Compound	Case	Method	Remark	Result
polar orthorhombic (Pca21) HfO2 with Al on 3.12% of the cation sites and F on 1.56% of the anion sites	stress-free, one quasi-random Hf31AlO63F cell, uniform polarization reversal with oxygen crossing the cation planes, through Pbcm	r2SCAN+rVV10	not checked against measurements	switching barrier 159.1 meV per formula unit; energy of the reversed state relative to the start, with the dopants left in place 0.0 meV per formula unit; spontaneous polarization (half the charge switched along c) 69.8 μC/cm²
polar orthorhombic (Pca21) Hf0.5Zr0.5O2 with Sn on 6.25% of the cation sites	σ = 0, Hf15Zr15Sn2O64 SQS (one configuration), homogeneous P reversal through P4_2/nmc	PBEsol	not checked against measurements	switching barrier 54.5 meV per formula unit; energy of the reversed state relative to the start, with the dopants left in place 1.0 meV per formula unit; spontaneous polarization (half the charge switched along c) 52.8 μC/cm²
wurtzite Al0.67Sc0.33N with La on 8.33% of the cation sites	(0001) film at 0% biaxial strain, one quasi-random Al28Sc16La4N48 cell, uniform polarization reversal through the layered hexagonal structure	HSE06 on r2SCAN+rVV10 geometries	not checked against measurements	switching barrier 303.0 meV per formula unit
polar orthorhombic (Pca21) Hf0.5Zr0.5O2 with S on 3.12% of the anion sites	σ = 0, Hf16Zr16O62S2 SQS (one configuration), homogeneous P reversal through Pbcm, O anions traversing the metal planes	PBEsol	not checked against measurements	switching barrier 107.1 meV per formula unit; energy of the reversed state relative to the start, with the dopants left in place 1.1 meV per formula unit; spontaneous polarization (half the charge switched along c) 59.5 μC/cm²